Calculated properties

zinc-blende InP, P interstitial (P_i), defect charge 0, Cs point symmetry
functional: RPBE at r2SCAN's lattice
phosphorus–phosphorus bond distance in the defect centre (cell of 64 sites, Brillouin zone sampled at one point): 2.168 Å